Simulation summary

compound, symmetry, method, remark, result
Mn2ZrB2C, Cmmm, DFT (PBE), -, magnetic moment 0.00 μ_B/atom
RuMg3Gd2, P4/mmm, r2SCAN meta-GGA, -, calculated band gap 0.00 eV
PbMgNa2, P6_3/mmc, r2SCAN meta-GGA, -, formation energy per atom -0.25 eV per atom
ZrNi4B, R3m, r2SCAN meta-GGA, -, magnetic moment 0.00 μ_B/atom
RbNbO3, P4bm, r²SCAN+rVV10, -, calculated smallest direct gap 2.38 eV
NaCoPO4, P21, DFT (PBE), -, mass per unit volume 2.90 g cm⁻³; formation energy ΔE_cp relative to the most competing phases 11 meV atom⁻¹; E_coh per atom 4.98 eV per atom
Cu2MgCaAs2, P-3m1, HSE06 hybrid DFT, -, calculated smallest direct gap 0.85 eV
LiCu2FeO4, C2/c, r2SCAN meta-GGA, -, volume 9.5 Å³/atom
Ca2Fe3O8, C2, r2SCAN meta-GGA, -, mass per unit volume 4.07 g cm⁻³; formation energy ΔE_cp relative to the most competing phases 34 meV atom⁻¹; E_coh per atom 5.19 eV per atom
α-FeSO4, -, HSE06 hybrid DFT, -, calculated band gap 4.00 eV
Co2O5P, I4_1/amd, r²SCAN+U, the magnetic order is undecided, magnetic moment 0.25 μ_B/atom
Na5AuBi2, Pmm2, r²SCAN+rVV10, -, volume 29.6 Å³/atom
LuSr2SbO6, Fm-3m, r²SCANh, -, formation energy per atom -2.92 eV per atom
RbV3O6, C2/m, r²SCAN+U, the magnetic order is undecided, magnetic moment 0.40 μ_B/atom
EuO2H2, Pnma, DFT (PBE), -, "highest magnetic moment on any atom 6.66 μB; saturation magnetization 1.36 T; magnitude of the spin polarization at the Fermi level 92 %; lowest energy among non-FM spin configurations, referenced to FM 3 meV per magnetic atom"
Li4SrCaSi2, R-3m, r²SCAN+rVV10, -, volume 18.6 Å³/atom